DFT results

r2SCAN meta-GGA predicts that Al3 Ir2 (001) (space group Immm, #71) has a WF of 3.13 eV. r2SCAN meta-GGA gives Al1 B1 Sc3 (210) (space group Pm-3m, #221) a WF of 2.87 eV.